DFT results

| Compound | Symmetry | System | Method | Result | expt. |
|---|---|---|---|---|---|
| HfO2 | Pca21 | N substituting for O (3-fold site), 1 in 16 | HSE06@PBE | calculated widest gap near the Fermi level 2.837 eV; calculated gap between filled and empty levels 2.651 eV; net spin moment of the cell 1 μB; largest spin moment on one atom 0.264 μB | undoped HfO2 (monoclinic, P21/c): band gap 5.7 eV |
| Ga4AlN5 (100) surface | I-4, No. 82 | 3.5 Å film | GGA-PBEsol | ionization potential 5.34 eV | - |
| LiPd2Sn (110) surface | Fm-3m, No. 225 | 4.4 Å film | r²SCAN | density of states within about 0.2 eV of the Fermi level 0.418 states/eV per atom | - |
| Ta2NbC3 | Immm, No. 71 | - | GGA-PBE | lattice constant a 3.168 Å; lattice constant b 4.481 Å; lattice constant c 9.505 Å | - |